Simulation summary

Within rev-vdW-DF2, the surface reaction MoO2Cl2* + Al* ⟶ MoO2Cl* + AlCl* on the Mo(321) slab (remark: the barrier may be too low, as DFT didn't follow the whole path) is found to have a Mo-Cl distance in the transition state (breaking bond) of 4.21 Å, a Cl-Al distance in the transition state (forming bond) of 2.18 Å, a magnitude of the transition state's imaginary frequency (rigid slab) of 38 cm-1, a net Bader charge on the adsorbate in the transition state of -1.63 e and a zero-point correction to the forward barrier of -0.02 eV.